Simulation summary

Crystal	Symmetry	System	Theory	Result
tetragonal ordered Na0.8Li0.2F	#139	-	DFT (PBE)	lowest zone-centre optic mode frequency (negative when imaginary) -177.6 cm⁻¹; ε_∞ (isotropic average) 1.889
cubic aluminium nitride	#216	+2% (111) biaxial strain	PBE+D3(BJ)-ATM	lowest zone-centre optic mode frequency (negative when imaginary) 614.7 cm⁻¹
monoclinic GaIn2Sb3	#9	-	SevenNet-l3i5+D3(BJ) (machine-learned potential)	lowest zone-centre optic mode frequency (negative when imaginary) 27.43 cm⁻¹
PbZnTe2	-	freestanding sheet	AM05	lowest zone-centre optic mode frequency (negative when imaginary) 19.47 cm⁻¹
monoclinic Lu2C2O7	#12	-	DFT (PBEsol)	lowest zone-centre optic mode frequency (negative when imaginary) -328.3 cm⁻¹
tetragonal In3AsSb2	#119	+0.75% (001) biaxial strain	DFT (PBEsol)	lowest zone-centre optic mode frequency (negative when imaginary) 35.67 cm⁻¹
Ga4TeSeS2	P3m1	-	SevenNet-l3i5+D3(BJ) (machine-learned potential)	lowest zone-centre optic mode frequency (negative when imaginary) 13.92 cm⁻¹
monoclinic Cu2GaAlO4	#10	-	DFT (PBEsol)	lowest zone-centre optic mode frequency (negative when imaginary) 82.97 cm⁻¹; ε_∞ (isotropic average) 5.773; n_∞ (orientational average) 2.403